DFT results

* low-density a-InGaZnO₄ (ρ = 4.75 g/cm³), In atom (bonded to 4 O; 2.71 Å from the defect) at interstitial H (charge -1; as a hydroxyl; nearest metals Zn at 2.5 Å, In at 2.7 Å, In at 2.7 Å, Ga at 2.9 Å and Ga at 3.6 Å): LAK on r2SCAN geometries (remark: such values missed their lab check, which had only other elements; a learned potential made the glass; it may ionize in a larger cell; metals trap two of the electrons, and in HSE06 such forms are almost never as stable as charge +1) quadrupole coupling constant C_Q of ¹¹⁵In -260 MHz
* rhodium metal (Rh) [Fm-3m], under a constant hydrostatic pressure of 4 GPa, in tension along [100], other stresses relaxed, stress and strain counted from the hydrostatic state: r²SCAN (remark: run without spin, though a magnetic state lies lower at the highest stress; past the first instability in r2SCAN) length of the most stretched Rh–Rh bond at 12.5% tensile strain 2.809 Å, length of the most stretched Rh–Rh bond at 15% tensile strain 2.838 Å, length of the most stretched Rh–Rh bond at 17.5% tensile strain 2.867 Å, length of the most stretched Rh–Rh bond at 20% tensile strain 2.897 Å, length of the most stretched Rh–Rh bond at 22.5% tensile strain 2.929 Å, length of the most stretched Rh–Rh bond at 25% tensile strain 2.962 Å